{"formula": "AgIn8", "sg": "I4/mmm", "case": "at 6 GPa", "xc": "r2SCAN meta-GGA", "volume change [%]": -9.604}
{"formula": "MoN2Nb", "sg": "R-3m", "case": "P = 3 GPa", "xc": "r2SCAN meta-GGA", "volume change [%]": -0.887}